1. amorphous oxide with a metal composition of In:Ga:Zn = 2:1:3, In atom (bonded to 6 O; 3.57 Å from the defect) at interstitial H (charge -1; as a hydroxyl; nearest metals Zn at 2.5 Å, Zn at 2.6 Å, In at 2.8 Å, Ga at 3.0 Å and In at 3.2 Å): HSE06 on r²SCAN geometries (remark: such values missed their lab check, which had only other elements; a learned potential made the glass; it may ionize in a larger cell; metals trap two of the electrons, and in HSE06 such forms are almost never as stable as charge +1; includes a lasting rearrangement of the glass) QCC C_Q for In-115 -213 MHz
2. amorphous oxide with a metal composition of In:Ga:Zn = 10:1:1, In atom (bonded to 5 O; 3.45 Å from the defect) at an O vacancy (charge +2; the missing O was bonded to 2 In and 1 Ga; nearest metals Ga at 2.1 Å, In at 2.4 Å, In at 2.4 Å, Zn at 2.9 Å and In at 3.5 Å): r²SCAN (remark: such values missed their lab check, which had only other elements; a learned potential made the glass; the sign means little, as η is near 1) QCC C_Q for In-115 -163 MHz, electric-field-gradient (EFG) asymmetry η 0.99
3. amorphous oxide with a metal composition of In:Ga:Zn = 5:1:6, In atom (bonded to 5 O; 3.73 Å from the defect) at an O vacancy holding one H (charge +1; as H on metal; the missing O was bonded to 2 In and 2 Zn; nearest metals Zn at 2.0 Å, In at 2.1 Å, In at 2.1 Å, Ga at 3.7 Å and Ga at 3.7 Å): LAK on r²SCAN geometries (remark: such values missed their lab check, which had only other elements; a learned potential made the glass; includes a lasting rearrangement of the glass) QCC C_Q for In-115 -67 MHz
4. indium gallium oxide (amorphous, 2 In per 1 Ga), In atom (with a share of the trapped electrons; neighbours O at 2.19, 2.22, 2.26, 2.29 and 2.64 Å; nearest metal Ga at 2.66 Å; 1.75 Å from the defect) at an O vacancy (charge 0; the missing O was bonded to 1 In and 2 Ga; nearest metals In at 1.8 Å, Ga at 1.8 Å, Ga at 2.7 Å, Ga at 3.0 Å and In at 3.6 Å): HSE06 on r²SCAN geometries (remark: such values missed their lab check, which had only other elements; a learned potential made the glass; the structure isn't a minimum in HSE06; it may ionize in a larger cell) QCC C_Q for In-115 299 MHz, electric-field-gradient (EFG) asymmetry η 0.46
5. indium zinc oxide (amorphous, 5 In per 1 Zn), In atom (bonded to 5 O at 2.06 to 2.18 Å), pristine structure from quench run 6: r²SCAN with semicore states (remark: such values missed their lab check, which had only other elements; a learned potential made the glass) QCC C_Q for In-115 126 MHz
6. amorphous oxide with a metal composition of In:Ga:Zn = 1:2:1, In atom (bonded to 5 O; to 6 O without the defect; 2.41 Å from the defect) at an O vacancy (charge +2; the missing O was bonded to 2 In and 1 Ga; nearest metals Ga at 2.4 Å, In at 2.4 Å, In at 2.4 Å, Zn at 3.0 Å and In at 3.6 Å): LAK on r²SCAN geometries (remark: such values missed their lab check, which had only other elements; a learned potential made the glass) QCC C_Q for In-115 94 MHz
7. indium zinc oxide (amorphous, 1 In per 2 Zn), In atom (bonded to 5 O; 3.93 Å from the defect) at an O vacancy (charge 0; the missing O was bonded to 2 In and 2 Zn; nearest metals In at 1.5 Å, Zn at 1.9 Å, Zn at 2.4 Å, In at 2.5 Å and Zn at 2.9 Å): LAK on r²SCAN geometries (remark: such values missed their lab check, which had only other elements; a learned potential made the glass; includes a lasting rearrangement of the glass) QCC C_Q for In-115 102 MHz
8. non-crystalline InGaZnO4 formed by cooling at 270 kelvin per picosecond, In atom (with a share of the trapped electrons; neighbours O at 2.11, 2.11 and 2.19 Å; nearest metal Ga at 2.62 Å; 1.33 Å from the defect) at an O vacancy with one H 2.7 Å away (charge -1; as H on metal; the missing O was bonded to 1 In, 1 Ga and 1 Zn; the metals nearest to the vacant site are In at 1.3 Å, Ga at 1.6 Å, Zn at 2.7 Å, In at 3.1 Å and Ga at 3.4 Å): r²SCAN (remark: such values missed their lab check, which had only other elements; a learned potential made the glass; metals trap two of the electrons, and in HSE06 such forms are almost never as stable as charge +1) QCC C_Q for In-115 -283 MHz, electric-field-gradient (EFG) asymmetry η 0.61
9. indium zinc oxide (amorphous, 2 In per 1 Zn), In atom (neighbours O at 2.14, 2.14, 2.15, 2.20, 2.29 and 2.31 Å; nearest metal Zn at 2.98 Å; 2.65 Å from the defect) at interstitial H (charge +1; as a hydroxyl; nearest metals Zn at 2.4 Å, In at 2.5 Å, In at 2.6 Å, In at 2.7 Å and Zn at 2.8 Å): r²SCAN (remark: such values missed their lab check, which had only other elements; a learned potential made the glass) QCC C_Q for In-115 -169 MHz, electric-field-gradient (EFG) asymmetry η 0.65
10. amorphous In-Ga-Zn oxide (In:Ga:Zn = 5:1:3), In atom (bonded to 5 O; 3.57 Å from the defect) at an O vacancy holding one H (charge +1; as H on metal; the missing O was bonded to 4 In; nearest metals In at 2.0 Å, In at 2.0 Å, In at 2.3 Å, In at 3.6 Å and In at 3.6 Å): LAK on r²SCAN geometries (remark: such values missed their lab check, which had only other elements; a learned potential made the glass) QCC C_Q for In-115 -331 MHz
11. amorphous In-Ga oxide (In:Ga = 3:1), In atom (bonded to 5 O at 2.07 to 2.25 Å), defect-free, quenched sample 7: r²SCAN with semicore states (remark: such values missed their lab check, which had only other elements; a learned potential made the glass; the sign means little, as η is near 1) QCC C_Q for In-115 217 MHz
12. amorphous In-Ga-Zn oxide (In:Ga:Zn = 3:2:1), In atom (bonded to 6 O; 3.12 Å from the defect) at interstitial H (charge +1; as a hydroxyl; nearest metals In at 2.4 Å, In at 2.6 Å, Ga at 3.0 Å, In at 3.1 Å and In at 3.3 Å): r²SCAN (remark: such values missed their lab check, which had only other elements; a learned potential made the glass) QCC C_Q for In-115 153 MHz, electric-field-gradient (EFG) asymmetry η 0.37
13. amorphous oxide with a metal composition of In:Ga:Zn = 2:1:1, In atom (bonded to 5 O; 3.14 Å from the defect) at an O vacancy with one H 3.7 Å away (charge -1; as H on metal; the missing O was bonded to 1 In, 1 Ga and 1 Zn; the metals nearest to the vacant site are In at 2.2 Å, In at 2.6 Å, Ga at 3.3 Å, Zn at 3.6 Å and Ga at 3.8 Å): r²SCAN (remark: such values missed their lab check, which had only other elements; a learned potential made the glass; it may ionize in a larger cell; metals trap two of the electrons, and in HSE06 such forms are almost never as stable as charge +1; includes a lasting rearrangement of the glass) QCC C_Q for In-115 307 MHz, electric-field-gradient (EFG) asymmetry η 0.84
14. indium zinc oxide (amorphous, 1 In per 5 Zn), In atom (bonded to 6 O at 2.09 to 2.31 Å), pristine structure from quench run 5: r²SCAN with semicore states (remark: such values missed their lab check, which had only other elements; a learned potential made the glass) QCC C_Q for In-115 208 MHz
15. amorphous oxide with a metal composition of In:Ga:Zn = 4:1:1, In atom (bonded to 4 O; 3.28 Å from the defect) at an O vacancy with one H 3.6 Å away (charge -1; as H on metal; the missing O was bonded to 2 In, 1 Ga and 1 Zn; the metals nearest to the vacant site are Zn at 1.8 Å, In at 1.8 Å, Zn at 2.5 Å, In at 2.7 Å and In at 3.5 Å): LAK on r²SCAN geometries (remark: such values missed their lab check, which had only other elements; a learned potential made the glass; it may ionize in a larger cell; metals trap two of the electrons, and in HSE06 such forms are almost never as stable as charge +1) QCC C_Q for In-115 -156 MHz
16. amorphous In2O3, In atom (bonded to 4 O at 1.99 to 2.18 Å), defect-free, quenched sample 5: LAK on r²SCAN geometries (remark: such values missed their lab check, which had only other elements; a learned potential made the glass) QCC C_Q for In-115 -275 MHz